DFT results

compound & space group & system & method & remark & result \\
\hline
La₂Cu₄Zn₂GaSn & C222, #21 & - & PBEsol & - & mean density of states in a window of roughly ±0.2 eV centred on E_F 0.638 states/eV per atom \\
FeCd₂Ag & P4/mmm, #123 & (001) plane strained biaxially by +2% & PBEsol & - & mean density of states in a window of roughly ±0.2 eV centred on E_F 0.580 states/eV per atom; average band velocity magnitude at E_F 5.127 10⁵ m/s; spin polarization ratio near the Fermi energy -43.87 %; highest spin moment of any atom 2.651 μB; E(ε) − E(0) 1.824 meV/atom; direction-averaged in-plane stress σ_ip (positive for tension) 0.993 GPa \\
Fe₂CuAl₃ & P4/mmm, #123 & uniaxial ε_[110] = +1.5%, ε_⊥ = 0 & r2SCAN & doubtful: the cells may be in different spin or electronic states, so their differences needn't come from the stated change & mean density of states in a window of roughly ±0.2 eV centred on E_F 0.700 states/eV per atom; spin polarization ratio near the Fermi energy -59.82 %; highest spin moment of any atom 1.945 μB; E(ε) − E(0) 13.72 meV/atom; uniaxial stress (tension positive) -4.848 GPa \\
Mg₅Ag₃ & Cmmm, #65 & - & HISS & - & mean density of states in a window of roughly ±0.2 eV centred on E_F 0.246 states/eV per atom \\
HfZrIn & I4mm, #107 & - & PBEsol+SOC & - & mean density of states in a window of roughly ±0.2 eV centred on E_F 1.002 states/eV per atom; average band velocity magnitude at E_F 3.553 10⁵ m/s \\
Hf₅Se & C2/m, #12 & - & LDA & - & mean density of states in a window of roughly ±0.2 eV centred on E_F 1.097 states/eV per atom \\
MgY₂Cu & P4/mmm, #123 & at the lattice parameters of MgY₂Ag & LAK & - & mean density of states in a window of roughly ±0.2 eV centred on E_F 0.836 states/eV per atom; average band velocity magnitude at E_F 3.906 10⁵ m/s \\
ZrPtNiZn & I4̄m2, #119 & - & HSEsol & - & mean density of states in a window of roughly ±0.2 eV centred on E_F 0.499 states/eV per atom; average band velocity magnitude at E_F 5.716 10⁵ m/s \\
Rh₂Al₃ & P3̄m1, #164 & - & HSE06 & - & mean density of states in a window of roughly ±0.2 eV centred on E_F 0.475 states/eV per atom \\
Lu & P63/mmc & +3% biaxial strain in the (11-20) plane, other dimensions held & MS2 & - & mean density of states in a window of roughly ±0.2 eV centred on E_F 1.762 states/eV per atom; average band velocity magnitude at E_F 2.817 10⁵ m/s; E(ε) − E(0) 21.72 meV/atom; direction-averaged in-plane stress σ_ip (positive for tension) 4.483 GPa \\
La2AuAg3 & Pmm2 & at 1 GPa & HSE06 & - & mean density of states in a window of roughly ±0.2 eV centred on E_F 0.634 states/eV per atom \\
Pt2Si & I4/mmm & +1.2% biaxial strain in the (100) plane & WC & - & mean density of states in a window of roughly ±0.2 eV centred on E_F 0.248 states/eV per atom; average band velocity magnitude at E_F 10.72 10⁵ m/s \\
LaPtTe & P6̄m2, #187 & - & SG4 & - & mean density of states in a window of roughly ±0.2 eV centred on E_F 0.704 states/eV per atom; average band velocity magnitude at E_F 3.787 10⁵ m/s; directionally averaged bare plasma frequency 3.611 eV; basal-plane Drude plasma energy ħω_p 3.010 eV; intraband plasma frequency ω_p (E ∥ c) 4.584 eV; ⟨ρλ⟩ (orientational average) 16.52 10⁻¹⁶ Ω m² \\
SrAuAs & P6̄m2, #187 & - & r2SCAN & - & mean density of states in a window of roughly ±0.2 eV centred on E_F 0.058 states/eV per atom \\
MgY3C & Pm-3m & on the lattice of MgY3O & HSE06 & - & mean density of states in a window of roughly ±0.2 eV centred on E_F 1.069 states/eV per atom \\
Ni₂Cu₃ & R3̄m, #166 & - & LDA & - & mean density of states in a window of roughly ±0.2 eV centred on E_F 0.678 states/eV per atom; highest spin moment of any atom 0.001 μB \\